crystal & case & method & remark & local magnetic moment on the Na atom from Hirshfeld partitioning [μB] & net spin moment [μB] \\
\hline
Na adatom on free-standing bicrystalline graphene with a pentagon-heptagon tilt boundary, θ = 21.8° & as adsorbed & r²SCAN+rVV10 & the spin state depends on the k-mesh & 0.00 & 0.62 \\
single Na atom on unsupported pristine trigonal-prismatic (1H) monolayer MoS₂ at 4% equibiaxial tensile strain & as adsorbed & r²SCAN+rVV10 & the spin state depends on the k-mesh & 0.00 & 1 \\